First-principles data

- Rb2Cu3(SeO3)4 (P-1): r²SCAN+U Se–O nearest-neighbor distance 1.64 Å, Cu–O nearest-neighbor distance 1.92 Å, Rb–O nearest-neighbor distance 2.85 Å
- Ga1 Pd2 Sr3 (Pnma): r2SCAN Pd–Ga nearest-neighbor distance 2.50 Å, Sr–Pd nearest-neighbor distance 3.11 Å, Sr–Ga nearest-neighbor distance 3.22 Å
- Ag3 F6 In1 (P21/c): r2SCAN In–F nearest-neighbor distance 2.08 Å, Ag–F nearest-neighbor distance 2.40 Å
- Sc3 Ti1 (Pmm2): r2SCAN Sc–Ti nearest-neighbor distance 3.13 Å, first-neighbor distance r(Sc–Sc) 3.14 Å
- Fe2 Hf3 In3 (P-62m): r2SCAN Hf–Fe nearest-neighbor distance 2.73 Å, Fe–In nearest-neighbor distance 2.84 Å
- Ca1 F6 Mn1 (Fm-3m): r²SCAN+U Mn–F nearest-neighbor distance 1.81 Å, Ca–F nearest-neighbor distance 2.24 Å
- Au1 Pt2 Zn1 (P4/mmm): r2SCAN Pt–Zn nearest-neighbor distance 2.63 Å, first-neighbor distance r(Au–Au) 2.85 Å
- Cu3 Sb1 Se4 (Pmn21): r2SCAN Cu–Se nearest-neighbor distance 2.39 Å, Sb–Se nearest-neighbor distance 2.58 Å
- Cr1 O5 Sn2 (P-1): r²SCAN+U Sn–O nearest-neighbor distance 2.00 Å, Cr–O nearest-neighbor distance 2.04 Å
- ordered LaBr2.5Cl0.5 (Pm): r²SCAN+rVV10 La–Cl nearest-neighbor distance 2.96 Å, La–Br nearest-neighbor distance 3.08 Å
- Co2 Ge1 Zr2 (C2/c): r2SCAN first-neighbor distance r(Co–Co) 2.22 Å, Co–Ge nearest-neighbor distance 2.42 Å, Zr–Co nearest-neighbor distance 2.69 Å
- Bi4 Sr3 (Cmcm): r²SCAN+rVV10 first-neighbor distance r(Bi–Bi) 3.22 Å, Sr–Bi nearest-neighbor distance 3.38 Å